Compound	System	Method	CQ(⁶⁷Zn) [MHz]	Site spin magnetisation (Voronoi-cell integration) [electrons]
wurtzite zinc monoxide	Ga_Zn–V_Zn complex, charge +1, spin 1, about Cs symmetry, nucleus: Zn with 4 O at 1.94 to 2.00 Å, 2.0 Å from the atom with the most spin, mean of 2 alike, the higher in isotropic coupling's size of 2 such	DD-PBE0 on HSE06 geometries	17.3	0.007